Simulation summary

crystal & case & method & remark & result \\
\hline
free pair of neutral lithium and magnesium atoms & lowest electronic state found, relative to the separate atoms & scalar-relativistic MP2 & not checked against measurements & interaction energy (2 Å apart) 1.496 eV; interaction energy (2.2 Å apart) 0.795 eV; interaction energy (2.4 Å apart) 0.372 eV; interaction energy (2.6 Å apart) 0.139 eV \\
free pair of neutral sulfur and arsenic atoms & lowest electronic state found, relative to the separate atoms & scalar-relativistic MP2 & not checked against measurements & interaction energy (0.4 Å apart) 1914.6 eV; interaction energy (0.45 Å apart) 1411.2 eV; interaction energy (0.5 Å apart) 1057.1 eV; interaction energy (0.6 Å apart) 582.2 eV; interaction energy (0.7 Å apart) 335.4 eV; interaction energy (0.8 Å apart) 206.8 eV \\
an isolated pair of neutral He and Br atoms & lowest electronic state found, relative to the separate atoms & scalar-relativistic MP2 & not checked against measurements & interaction energy (0.3 Å apart) 594.4 eV; interaction energy (0.35 Å apart) 420.5 eV; interaction energy (0.4 Å apart) 309.7 eV; interaction energy (0.45 Å apart) 233.3 eV; interaction energy (0.5 Å apart) 177.4 eV; interaction energy (0.6 Å apart) 103.8 eV \\
an isolated pair of neutral Zn and La atoms & lowest electronic state found, relative to the separate atoms & scalar-relativistic CCSD(T) & not checked against measurements & interaction energy (0.9 Å apart) 278.3 eV; interaction energy (1 Å apart) 173.2 eV; interaction energy (1.1 Å apart) 111.9 eV; interaction energy (1.2 Å apart) 74.46 eV; interaction energy (1.3 Å apart) 50.38 eV; interaction energy (1.4 Å apart) 34.42 eV \\
free pair of neutral barium and lanthanum atoms & lowest electronic state found, relative to the separate atoms & scalar-relativistic PBE0 & not checked against measurements & interaction energy (0.8 Å apart) 794.6 eV; interaction energy (0.9 Å apart) 509.5 eV; interaction energy (1 Å apart) 340.1 eV; interaction energy (1.1 Å apart) 235.8 eV; interaction energy (1.2 Å apart) 167.5 eV; interaction energy (1.3 Å apart) 120.1 eV \\
free pair of neutral sodium and tungsten atoms & lowest electronic state found, relative to the separate atoms & scalar-relativistic ωB97M-V & not checked against measurements; lacks spin-orbit coupling, which matters here & interaction energy (2.6 Å apart) -1.077 eV \\
free pair of neutral scandium and hafnium atoms & lowest electronic state found, relative to the separate atoms & scalar-relativistic r2SCAN & not checked against measurements; lacks spin-orbit coupling, which matters here & interaction energy (1 Å apart) 133.8 eV; interaction energy (1.1 Å apart) 84.29 eV; interaction energy (1.2 Å apart) 53.81 eV; interaction energy (1.3 Å apart) 34.39 eV; interaction energy (1.4 Å apart) 21.51 eV; interaction energy (1.5 Å apart) 13.08 eV \\
Cr–Cr pair (neutral atoms, isolated) & lowest electronic state found, relative to the separate atoms & scalar-relativistic LDA & not checked against measurements & interaction energy (0.2 Å apart) 10692.9 eV; interaction energy (0.25 Å apart) 6549.4 eV; interaction energy (0.3 Å apart) 4185.2 eV; interaction energy (0.35 Å apart) 2803.1 eV; interaction energy (0.4 Å apart) 1966.1 eV; interaction energy (0.45 Å apart) 1431.8 eV \\